Li₂SrMgP₂O₈ [P-3] / revPBE+D3(BJ) (remark: doubtful) / hole effective mass m_h* harmonically averaged over directions 5.877 m₀
CdZnS₂ (cadmium zinc sulfide) [P6₃mc], +2% biaxial strain in the (10-10) plane / PBE0@PBE / computed minimum direct band gap 2.971 eV
MnCu₇Sb₄ (manganese copper antimonide) [Amm2], +2% uniaxial strain along [001], other dimensions held / PBE / total magnetic moment per atom 0.27 μB/atom
Ti₅CN₄ [I4/m], +1.6% biaxial strain in the (001) plane / PBEsol / electronic density of states near the Fermi level (within about 0.2 eV) 0.385 states/eV per atom / strain energy 9.150 meV atom⁻¹ / average of the two in-plane principal stresses (tension taken as positive) 9.734 GPa